Simulation summary

When the (001) face of orthorhombic Au-Ag compound AuAg3 [Cmcm] (9.4-Å-thick slab) is calculated with BLYP, the DOS within ~0.2 eV of EF is 0.228 states/eV per atom.